DFT results

[r2SCAN] one extra Sr atom in amorphous SiC:H containing 42% H, defect charge +2, energetically preferred site of each cell, arithmetic mean over cells (remark: this method missed its lab check; the glass is a bond-switching model): nearest-neighbor distance of Sr = 2.35 angstrom